DFT results

- Bi4Ti3O12 (Cc), holes: r²SCAN + SOC (remark: The holes are so heavy that they may hop rather than move in bands, which the calculation assumes) thermoelectric power (TEP) at room temperature with doping of 1e+18 per cubic centimetre 694 μV/K, thermoelectric power (TEP) at room temperature with doping of 1e+19 per cubic centimetre 496 μV/K, thermoelectric power (TEP) at room temperature with doping of 1e+20 per cubic centimetre 301 μV/K, thermoelectric power (TEP) at room temperature with doping of 1e+21 per cubic centimetre 129 μV/K
- BaFe2(PO4)2 (P1), at 300 K: r²SCAN+U κL along a 3.5 W m-1 K-1, lattice thermal conductivity along [010] 3.7 W m-1 K-1, c-axis phonon thermal conductivity kph 1.8 W m-1 K-1
- Sr2MgH6 (P-3m1), electrons: r²SCAN + SOC highest power factor normalised by the relaxation time at room temperature 19 ×10¹⁰ W/(m K² s), highest power factor normalised by the relaxation time at 600 K 54 ×10¹⁰ W/(m K² s), highest power factor normalised by the relaxation time at 900 K 91 ×10¹⁰ W/(m K² s)
- Mg2FeO2(BO3) (Pbam): r²SCAN+U (remark: without LO-TO splitting) highest-frequency Γ mode without LO–TO splitting 1345 1/cm
- calcium niobium gallium silicate (Ca3Ga3NbSi2O14) (P321): r2SCAN meta-GGA mass-specific isochoric heat capacity at 298 K 0.586 kJ/(kg K)
- Ga3InSe4 (P63mc), at a temperature of 300 K: r²SCAN+rVV10 κL along a in a single 100 nm grain 8.9 W m-1 K-1, lattice thermal conductivity along the b axis within a single 100 nm grain 8.9 W m-1 K-1, lattice thermal conductivity along the c axis within a single 100 nm grain 0.31 W m-1 K-1
- BaGaF5 (P212121): r2SCAN meta-GGA mass-specific isochoric heat capacity at 298 K 0.494 kJ/(kg K)
- Hf2ZrPt4Sb4 (I-42m): r2SCAN meta-GGA electronic part of the relative permittivity (εel) 15.6, ε0 − ε∞ 2.61, refr. index 3.95, optical anisotropy Δn 0.069, normal-incidence reflectance below the band gap 0.355, electronic dipole polarizability 50.2 Å³ per formula unit